monoclinic HfO2, complex formed by an yttrium atom occupying a hafnium lattice site and a zirconium atom occupying a hafnium lattice site / HSE06 (remark: shallow levels aren't counted) / highest stable charge state: 1 e / q_min (most negative stable charge): -1 e